DFT results

Task: estimate the r2SCAN+rVV10 result for W_4/ZnO(10-10) (wurtzite, bare surface) (lowest heaped or upright form).
Answer: minimum W–W distance within the cluster 2.29 Å, shortest distance to a surface O atom 2.06 Å, net Bader charge of the cluster 1.73 e, net spin magnetisation of the cluster by Hirshfeld partitioning 0.0 Bohr magnetons and adhesion energy of the cluster to the support, without cluster relaxation energy (positive = attractive) 8.13 eV

Q: What does r2SCAN+rVV10 give for a 3-atom tungsten cluster supported on fluorinated α-Al2O3(0001) at a bridging fluorine coverage of 15.3 nm⁻² (lowest flat-lying form) (remark: the flat form isn't level)?
A: The minimum W–W distance within the cluster is 2.24 Å, the shortest distance to a surface F atom is 2.58 Å, the net Bader charge of the cluster is 0.09 e, the net spin magnetisation of the cluster by Hirshfeld partitioning is 0.1 Bohr magnetons and the adhesion energy of the cluster to the support, without cluster relaxation energy (positive = attractive) is 0.42 eV.

Task: estimate the r2SCAN+rVV10 result for a 6-atom W cluster on TiN(111), with a full layer of F in the places of the next N (lowest heaped or upright form) (remark: the heaped form may be barely stable, or a saddle; an idealized termination).
Answer: minimum W–W distance within the cluster 2.37 Å, shortest distance to a surface F atom 2.12 Å, net Bader charge of the cluster 1.02 e, net spin magnetisation of the cluster by Hirshfeld partitioning 0.9 Bohr magnetons and adhesion energy of the cluster to the support, without cluster relaxation energy (positive = attractive) 2.41 eV

Q: What does PBEsol give for W_4/W2N(001), tetragonal β-Mo2N prototype, unterminated (lowest heaped or upright form) (remark: the surface is metastable, as it has a lower form)?
A: The minimum W–W distance within the cluster is 2.45 Å, the shortest distance to a surface N atom is 2.05 Å, the net Bader charge of the cluster is 0.36 e, the net spin magnetisation of the cluster by Hirshfeld partitioning is 0.0 Bohr magnetons and the adhesion energy of the cluster to the support, without cluster relaxation energy (positive = attractive) is 12.97 eV.

Q: What does r2SCAN+rVV10 give for W_4 on the (101) surface of α-cristobalite SiO2 bearing 4.9 F atoms per nm² (lowest heaped or upright form)?
A: The minimum W–W distance within the cluster is 2.24 Å, the shortest distance to a surface O atom is 2.15 Å, the net Bader charge of the cluster is 0.92 e, the net spin magnetisation of the cluster by Hirshfeld partitioning is 0.1 Bohr magnetons and the adhesion energy of the cluster to the support, without cluster relaxation energy (positive = attractive) is 1.92 eV.

Q: What does r2SCAN+rVV10 give for W_6 on one layer of hexagonal BN (h-BN) (lowest flat-lying form)?
A: The minimum W–W distance within the cluster is 2.27 Å, the shortest distance to a surface N atom is 2.18 Å, the net Bader charge of the cluster is 1.19 e, the net spin magnetisation of the cluster by Hirshfeld partitioning is 1.7 Bohr magnetons and the adhesion energy of the cluster to the support, without cluster relaxation energy (positive = attractive) is 3.08 eV.

Task: estimate the r2SCAN+rVV10 result for a 4-atom W cluster on Cu(100) (lowest heaped or upright form).
Answer: minimum W–W distance within the cluster 2.43 Å, shortest distance to a surface Cu atom 2.46 Å, net Bader charge of the cluster 0.92 e, net spin magnetisation of the cluster by Hirshfeld partitioning 0.5 Bohr magnetons and adhesion energy of the cluster to the support, without cluster relaxation energy (positive = attractive) 9.48 eV

Task: estimate the r2SCAN+rVV10 result for W_4 cluster on monolayer MoS2 (lowest heaped or upright form).
Answer: minimum W–W distance within the cluster 2.26 Å, shortest distance to a surface S atom 2.29 Å, net Bader charge of the cluster 1.62 e, net spin magnetisation of the cluster by Hirshfeld partitioning 0.0 Bohr magnetons and adhesion energy of the cluster to the support, without cluster relaxation energy (positive = attractive) 5.90 eV

Q: What does r2SCAN+rVV10 give for W_2 cluster on monolayer MoSe2 (lowest flat-lying form)?
A: The minimum W–W distance within the cluster is 2.14 Å, the shortest distance to a surface Se atom is 2.60 Å, the net Bader charge of the cluster is 0.53 e, the net spin magnetisation of the cluster by Hirshfeld partitioning is 0.2 Bohr magnetons and the adhesion energy of the cluster to the support, without cluster relaxation energy (positive = attractive) is 1.92 eV.

Q: What does r2SCAN+rVV10 give for a 4-atom W cluster on bare monoclinic HfO2(-111) (lowest flat-lying form)?
A: The minimum W–W distance within the cluster is 2.33 Å, the shortest distance to a surface O atom is 2.02 Å, the net Bader charge of the cluster is 0.67 e, the net spin magnetisation of the cluster by Hirshfeld partitioning is 1.8 Bohr magnetons and the adhesion energy of the cluster to the support, without cluster relaxation energy (positive = attractive) is 7.76 eV.

Q: What does r2SCAN+rVV10 give for a 6-atom W cluster on Mo(110) (lowest flat-lying form)?
A: The minimum W–W distance within the cluster is 2.55 Å, the shortest distance to a surface Mo atom is 2.50 Å, the net Bader charge of the cluster is -0.85 e, the net spin magnetisation of the cluster by Hirshfeld partitioning is 0.0 Bohr magnetons and the adhesion energy of the cluster to the support, without cluster relaxation energy (positive = attractive) is 25.05 eV.

Q: What does r2SCAN+rVV10 give for W_3 on clean β-Si3N4(0001) (lowest heaped or upright form) (remark: the surface is metastable, as it has a lower form)?
A: The minimum W–W distance within the cluster is 2.31 Å, the shortest distance to a surface N atom is 1.94 Å, the net Bader charge of the cluster is 1.93 e, the net spin magnetisation of the cluster by Hirshfeld partitioning is 0.0 Bohr magnetons and the adhesion energy of the cluster to the support, without cluster relaxation energy (positive = attractive) is 12.19 eV.